First-principles data

TiNb2 (space group P-3m1, no. 164) by PBE+SOC => calculated band gap 0.0 eV
B4 magnesium sulfide by PBE+D3(BJ) => calculated band gap 3.5 eV
zinc-blende CdTe (space group F-43m), +3.6% biaxial strain in the (001) plane by GW (G0W0 from PBE) => calculated band gap 1.2 eV; vs lab value: unstrained CdTe (zinc blende, F-43m): band gap = 1.5 eV
CsCl-type CsI (space group Pm-3m) by HSE06@PBE => calculated band gap 4.9 eV; vs lab value: band gap = 6.37 eV